Calculated properties

HSE12s gives tetragonal Al<sub>5</sub>CoIr<sub>4</sub> (P4/mmm, No. 123) a calculated E<sub>g</sub> of 0.00 eV.
r2SCAN gives cubic Sr<sub>4</sub>O<sub>3</sub> (P-43m, No. 215) an isotropic aggregate V<sub>P</sub> of 4.207 km s⁻¹, a v<sub>t</sub> (polycrystal) of 1.975 km s⁻¹ and a θ<sub>D</sub> from the mean sound velocity of 221.8 K.
r2SCAN predicts that the (110) surface of tetragonal AgZr<sub>2</sub>Hf (P4/mmm, No. 123) (11.1 Å slab) has a mean nearest-neighbour distance of 2.987 Å, a slab thickness d between the centres of the outermost atoms of 8.948 Å and a min. internuclear distance of 2.930 Å.
PBEsol gives tetragonal Ni<sub>2</sub>Nd<sub>2</sub>Mg (P4/mbm, No. 127) a total magnetic moment per atom of 1.37 Bohr magnetons per atom.
r2SCAN0 gives lead incorporated on the tin sublattice (site 2 of 2) in rhombohedral MgGeSn<sub>2</sub>O<sub>6</sub> (R3, No. 146) (1 out of 8) a calculated widest gap in the density of states around E<sub>F</sub> of 2.901 eV and a calculated HOMO-LUMO gap of 2.901 eV.
PBEsol predicts that tetragonal Mo<sub>3</sub>WN<sub>2</sub> (P-4m2, No. 115) has a N(E) within ~0.4 eV of E<sub>F</sub> of 0.586 states/eV per atom.
r2SCAN+rVV10 gives the (11-20) surface of rhombohedral TiCrSiN (R3m, No. 160) (8.7 Å slab) a WF of 3.62 eV.
r2SCAN predicts that the (100) surface of TeSe5 (C2) (10.5 Å film) has an ionization potential of 5.93 eV.